{"compound": "hexagonal VN", "space_group": "P-6m2", "system": "Cd_i migration", "method": "r2SCAN", "net atomic charge of Cd from Bader analysis, lowest-energy state [e]": 0.62, "m_Cd, lowest-energy state [μB]": 0, "ΔV_rel (ground state) [Å³]": 28.1, "nearest cadmium-nitrogen separation in the lowest-energy state [Å]": 2.07, "nearest cadmium-vanadium separation in the lowest-energy state [Å]": 2.17}
{"compound": "hexagonal TaN", "space_group": "P-6m2", "system": "Cd_i migration", "method": "r2SCAN", "QTAIM (Bader) net atomic charge of Cd at the saddle point [e]": 0.07, "transition-state cadmium magnetic moment [μB]": 0.02, "relaxation volume at the saddle point [Å³]": 27.1, "closest Cd-N contact in the saddle-point configuration [Å]": 1.95, "closest Cd-Ta contact in the saddle-point configuration [Å]": 2.36}
{"compound": "hexagonal Pd2Si", "space_group": "P-62m", "system": "Cd_i migration", "method": "r2SCAN", "net atomic charge of Cd from Bader analysis, lowest-energy state [e]": 0.39, "m_Cd, lowest-energy state [μB]": 0, "ΔV_rel (ground state) [Å³]": 22.5, "nearest cadmium-palladium separation in the lowest-energy state [Å]": 2.59, "nearest cadmium-silicon separation in the lowest-energy state [Å]": 2.75}
{"compound": "orthorhombic TiSi2", "space_group": "Cmcm", "system": "cadmium diffusion by exchange with a vacancy, substituting for Si, with an Si vacancy partner, cell setting a < c < b", "method": "r2SCAN", "net atomic charge of Cd from Bader analysis, lowest-energy state [e]": -0.11, "m_Cd, lowest-energy state [μB]": 0, "ΔV_rel (ground state) [Å³]": 2.9, "nearest cadmium-silicon separation in the lowest-energy state [Å]": 2.58, "nearest cadmium-titanium separation in the lowest-energy state [Å]": 2.72}
{"compound": "zinc blende CdTe", "space_group": "F-43m", "system": "chlorine-for-tellurium substitution (ClTe), charge state +1", "method": "r2SCAN", "⟨q_Bader⟩ over 3 Cd atoms at 2.9 Å from the defect centre [e]": 0.67, "Bader atomic charge at a single Cd site (distance to defect centre: 3.0 Å) [e]": 0.67, "⟨q_Bader⟩ over 11 Te atoms at 4.6 Å from the defect centre [e]": -0.59}